Computed values

1. BiGeInS4 (space group #160): rev-vdW-DF2 average volume per atom 23.2 Å3/atom
2. Cu2GeHfO4 (space group #164): r2SCAN meta-GGA ΔH_f -1.42 eV per atom
3. GeIn2PW2 (space group #38): PET-OMAD-S (machine-learned potential) (remark: doubtful: it includes the strain energy of another functional's geometry) ΔH_f 0.03 eV per atom
4. Al2GaN4Sc (space group #6), biaxial ε_∥ = -1.6%, (001) plane: HSE06 hybrid DFT computed energy gap 4.41 eV
5. Al5Co (space group #167): EAM (force field) lowest zone-centre optic mode frequency (negative when imaginary) -85.59 cm-1
6. Fe4NbZr (space group #216): SevenNet-0 (machine-learned potential) average volume per atom 13.9 Å3/atom
7. Co2RhRu (space group #8), +2% biaxial strain parallel to (010), zero out-of-plane strain: GGA-PBEsol magnetization M 0.85 μB/atom
8. Ge3Si3Sn2 (space group #8): PET-OMat-S (machine-learned potential) Debye temperature from elastic wave velocities 320.6 K